Within RPBE ΔSCF on r2SCAN+rVV10 geometries, a C atom (bonded to 3 H and N; C-N 1.47 Å; one of 3 alike) of intact adsorbed Hf(NEtMe)4 on Ru(0001), with a quarter layer of O in hcp hollows (2×2) (coverage 0.57 per nm²) (remark: its lab check passed, but had no case like this) is found to have a binding energy of the C 1s photoemission line (zero at the Fermi level, calibrated using one measured line) of 285.13 eV.